Calculated properties

ZnBeO2 (space group Pna21) by an optimally tuned hybrid with spin-orbit coupling -> calculated band gap 5.97 eV
Na3IrHg2Sn3 (space group P-62m) by r2SCAN -> heat of formation -0.27 eV/atom
Pt11Ge6 (space group Imm2) by r2SCAN -> heat of formation -0.37 eV/atom
SbO2(OH)·H2O (space group Pc) by HSE06 -> calculated band gap 4.22 eV
Li3YN2(111) slab (space group Ia-3) by r2SCAN -> specific surface energy 1.04 J/m²
AgAuSe(11-1) slab (space group C2/m) by the study of adsorption in HSE06+D4 (starting from r²SCAN's structures) -> energy of adsorption of oxygen from D4-corrected HSE06 2.51 eV, energy of adsorption of sulfur from D4-corrected HSE06 0.51 eV, oxygen adsorption energy minus sulfur adsorption energy using HSE06 with the D4 dispersion correction 2.00 eV
Ca7Mg2Sb2Te6(01-15) slab (space group R-3m) by r²SCAN+rVV10 -> specific surface energy 0.60 J/m²
Cu2HfI6 (space group P21/c) by r²SCAN+D4 -> calculated band gap 1.86 eV